Computed values

GaAs in F-43m, #216, O on As's site at the antiphase boundary on (110), after sliding sideways from the ideal structure, charge +1, relative to its site in the bulk by PBEsol on rescaled r2SCAN geometries (VASP) (remark: not checked against measurements; the reference site may not be converged; the charge may not stay on the guest) => site energy ΔE with a coordination shell of 1 As and 3 Ga, 1.1 Å from the central plane of the planar defect -0.155 eV, E_seg (3.0 Å from the fault midplane, coordinated by 4 Ga) -0.225 eV
gas-phase dissociation MoO2H(iPr-amd)⁻ → Mo(O)H(iPr-amd) + O⁻, iPr-amd: N,N'-diisopropylacetamidinato by ωB97M-V//ωB97X-D3(BJ) (remark: not checked against measurements; a ground state's spin is unsure) => energy of dissociation at 0 K 5.73 eV
the reaction Al(CH3)3* → Al(CH3)2* + CH3* on Al/Rh-terminated RhAl(110) precovered with 15.8 Al per nm², 1.01 nm² cell by rev-vdW-DF2 (remark: the surface itself rearranges) => TS Al···C distance (bond cleavage) 2.78 angstrom, rigid-slab imaginary frequency at the first-order saddle point, given as a positive number 62 cm^-1, net Bader charge on the adsorbate in the activated complex -0.54 e, zero-point energy contribution to the forward activation barrier -0.01 eV
gas-phase abstraction SiH(N(CH3)2)3 + OH → SiH(N(CH2)(CH3))(N(CH3)2)2 + H2O by PBE0-D3(BJ)//ωB97X-D3(BJ) => enthalpy change of the reaction at 298 K -112.0 kJ/mol
interstitial H near the Ge(001)/Al2O3 interface, 6.8 Å into the Ge from interface 2, the lower (001) face of Ge against Al2O3, bonded to 2 Ge at charge +1, bonded to 1 Ge at charge -1 by r2SCAN (remark: one site in one model; not converged with the cell's size; the same calculation in HSE06 missed its lab check) => U_eff (q = 0) -0.01 eV
GaN(10-10) surface with one terminal Ga-F bond per top-layer Ga and one terminal N-H bond per top-layer N, etch step *Ga + *NH + HF(g) + H2O(g) → *Ga-F + *NH-H + H2O(g) (HF splitting its H-F bond over Ga and NH, with H2O as the proton's relay), 0.99 nm² cell by r2SCAN+rVV10 (remark: the saddle covers only a later part of the step) => Ga-F distance at the transition state (a bond that the reaction forms) 1.94 Å, O-H distance at the transition state (a bond that the reaction forms) 0.97 Å, N-H distance at the transition state (a bond that the reaction forms) 1.22 Å, scissile F–H bond length in the transition structure 2.36 angstrom, scissile O–H bond length in the transition structure 1.34 angstrom, transition-state imaginary frequency ν‡ (lower limit) 560 cm^-1
cleavage of the Si–O bond in the cluster model Si(NH2)2(OH)–OSiH3 of silicon oxynitride by OH⁻ and N(CH3)4⁺ in water, 3 further explicit waters, etchant at 1 mol/L, its parts already together, associative path by LC-ωPBE-D3(BJ)/SMD//B3LYP-D4 (remark: this method missed its lab check; the change with temperature is unreliable) => log10(k_Eyring/s⁻¹) per bond at 80 °C with 1 mol/L pre-associated etchant 4.0
VN in P-6m2, #187, Cd dopant on a N site (Cd_{N}) by RPBE on r2SCAN geometries (remark: not checked against measurements; a structure wasn't relaxed in its final electronic state) => dissolution energy of Cd with bulk Cd and N2 as reference states 12.16 eV
(101) surface of α-cristobalite SiO2 with 4.9 Q³ silanols/nm², band of the wag of CH2 bonded to two C (mixed with the twist of CH2 bonded to two C; C-C stretch of CH2 bonded to two C; the lower in wavenumber of 2 such; one mode per cell) at the reacting site after the step Ru(chd)(CO)3 → Ru(chd)(CO)2* + CO (chd = 1,3-cyclohexadiene), 1.6 nm² cell by r2SCAN+rVV10 (remark: the product may have lower forms) => contrib. of named motion to band 32 %
the aqueous conversion of [Co(C3H3O4)(H2O)5]²⁺ (octahedral, singlet, ligand bound by 1 carboxyl O, protonated at carboxyl O) to [Co(C3H4O4)(OH)(H2O)4]²⁺ (octahedral, quintet, ligand bound by 1 carboxyl O, protonated at carboxyl O ×2), balanced by liquid water; ligand, in any protonation state: malonate by PBE0-D3(BJ)/SMD//B3LYP-D4 with no outer waters (remark: not checked against measurements) => standard-state Gibbs free energy change (25 °C) 3.0 kJ/mol
4H-SiC, interstitial Mo (Mo_{i}), 4H polytype, charge +3, spin 3/2, about C3v symmetry, nucleus: Si with 4 C at 1.84 to 1.99 Å and 1 Mo at 2.55 Å, 2.55 Å from the atom with the most spin, mean of 3 alike by DD-PBE0 on HSE06 geometries (remark: the ground state is unsure; the isotropic part lacks core polarization) => ²⁹Si a_iso 3.99 MHz, anisotropic HF interaction constant b for ²⁹Si (defined by A∥ = a + 2b) 0.09 MHz
previously adsorbate-free (001) face of monoclinic-phase WO3 in which 5.5 oxygen atoms per nm² have been exchanged for sulfur, reaction O(surface) + 1/2 S2(g) → S(surface) + 1/2 O2(g), 1.08 nm² cell by HSE06//r2SCAN+rVV10 (remark: not checked against measurements) => mean energy of reaction for building up this coverage from zero 2.03 eV
amorphous In-Ga-Zn-O (In:Ga:Zn = 3:2:1), O atom (neighbours Ga at 1.83 Å (which has 4 O), In at 2.05 Å (5 O), In at 2.14 Å (6 O)), defect-free, quenched sample 1, 1 eV broadening, energy scale calibrated to ZnO's measured peak by r2SCAN with half a core hole (remark: not checked against measurements; a learned potential made the glass) => oxygen K-edge photoabsorption cross section at peak 1 of 2 1.36 Mb, O K-edge XANES peak height (absolute cross section, 2nd of 2 peaks) 0.57 Mb
O-deficient, La-doped monoclinic ZrO2 (P21/c), 12.5% of cation sites holding La and 3.12% of O sites empty for charge neutrality, clamped to the polar phase's (001) plane at 0% biaxial strain, in its own lowest orientation, one quasi-random Zr28La4O62 cell by PBEsol (remark: not checked against measurements) => calculated bandgap (counting any defect levels) 3.58 eV
bare InP(110), O atom (bonded to O, and to In of the surface) of intact adsorbed O2, coverage 0.68 per nm² by r2SCAN on r2SCAN+rVV10 geometries (remark: a bond of the surface opens; less sure, as electrons probably drifted into a level that the hole pulls down) => final-state Bader charge of O, including the core-hole charge -0.56 e, ΔN_Bader of the adsorbate (core-hole state minus ground state, overestimates charge transfer) 0.77
Co 4-mer on clean Si(100) reconstructed p(2×2) with buckled dimers by r2SCAN+rVV10 (remark: this method missed its lab check; reactions weren't searched for, so a lower one may exist) => energy of the configuration with broken surface bonds relative to the lowest-energy intact one -0.13 eV
p(2×2)-reconstructed Ge(100) slab (initially adsorbate-free, tilted dimers) with F added at a surface density of 3.1 nm⁻², recoil ejection of GeF from the surface, kick along the outward normal to the group GeF as a whole, which has 3 Ge-Ge bonds to the surface and whose Ge lies 1.67 Å below the highest atom, 1.28 nm² cell at 0 K by r2SCAN molecular dynamics (remark: this method missed its lab check on differences between elements' cohesive energies; a weaker kick sends it skimming sideways, and might free it in the end; the threshold for a recoil of one of its atoms alone could be quite different) => threshold recoil energy Eth 5.52 eV, ratio of the recoil energy threshold to the removal energy with atoms held fixed 1.21
orthorhombic Hf0.5Zr0.5O2 capacitor with TiN(111) electrodes and an excess of 5.6 oxygen atoms per nm², Ti atom (bonded to 4 N at 2.05 to 2.13 Å and 2 O at 2.14 to 2.21 Å; bonded to the added N; in the electrode's outer plane that the polarization points towards) at interstitial N (1.5 Å outside the electrode's outer plane that the polarization points towards) in a stack by LAK ΔSCF on r2SCAN geometries (remark: atoms' shifts narrowly missed their lab check; one small model of the interface; the oxide has a head-to-head domain wall; includes a wider rearrangement of the stack) => Ti 2p chemical shift relative to the same atom in the absence of the defect 0.01 eV
Cl diffusion along the Σ13 (431)[-111] STGB in bcc Mo by RPBE (remark: the same calculation in r2SCAN missed its lab check) => Em(Cl_Mo–V_Mo) along [-111] 1.69 eV, Em(Cl_Mo–V_Mo) along [2-57] 1.92 eV, Cl interstitial(cy) migration barrier along [-111] 0.75 eV, Cl interstitial(cy) migration barrier along [2-57] 2.29 eV
Ga2O3 in the amorphous phase, O atom (bonded to 3 Ga; 1.54 Å from the defect) at interstitial H (charge +1; as a hydroxyl; nearest metals Ga at 2.3 Å, Ga at 2.4 Å, Ga at 2.4 Å, Ga at 2.5 Å and Ga at 2.9 Å) by r2SCAN (remark: such values missed their lab check; a learned potential made the glass) => nuclear quadrupole coupling constant C_Q of ¹⁷O 3.31 MHz, electric field gradient asymmetry parameter 0.81
single adatom of Ru at a step of type A (square microfacet) on Zn(0001) by r2SCAN+rVV10 (remark: this method missed its lab check on metal adatoms; the adatom is metastable, as it's lower once it enters or rearranges the surface; the adatom is partly embedded, or the surface buckles under it; probably depends on the cell's size) => adatom adsorption energy at the lower step edge, referenced to the isolated atom (negative if bound) -5.064 eV
lone Zr adatom at a step of Ni(100) whose edge runs along a close-packed row by r2SCAN+rVV10 (remark: the adatom is metastable, as it's lower once it enters or rearranges the surface) => energy at the lower step edge relative to the terrace -0.572 eV
short-circuited TiN(111)/Hf0.5Zr0.5O2(001)/TiN(111) capacitor with a polar Pca2_1 film and Ti-terminated electrodes, 8 cation planes thick, ordered alloy, rock-salt TiN strained to fit the film, abrupt single-domain model, polarization counted from cubic fluorite, with 1/2 O removed and 1/2 N added for each outermost cation at its top interface, at the top electrode by PBEsol with a finer k-mesh on r2SCAN+rVV10 geometries (remark: the same calculation in r2SCAN+rVV10 missed its lab check; includes any change in the interface's bonding) => electron barrier change ΔΦn upon polarization switching (away from the electrode minus toward it) 0.54 eV
reaction Ru(hfac)2(CO)2* + O* → Ru(hfac)(CO)2* + CF3C(O)2CHC(CF3)O* on Ru(0001) precovered with 5.0 O per nm², 1.59 nm² cell, hfac: hexafluoroacetylacetonate by harmonic transition-state theory on RPBE//rev-vdW-DF2 (remark: only an estimate, as no saddle converged; may be too fast, as any rise to the separated fragments isn't counted) => log10 of the site-normalized forward rate constant in s⁻¹ at unit coverages, 200 °C -4.2, log10 of the site-normalized forward rate constant in s⁻¹ at unit coverages, 300 °C -1.1, log10 of the site-normalized forward rate constant in s⁻¹ at unit coverages, 400 °C 1.1